| Crystal | Symmetry | Functional | Result |
|---|---|---|---|
| K2PdAs2 | Cmcm | r2SCAN | V/N 27 Å³ per atom |
| Sr4HgSn2 | R-3m | r2SCAN | net magnetization 0.0 μ_B/atom |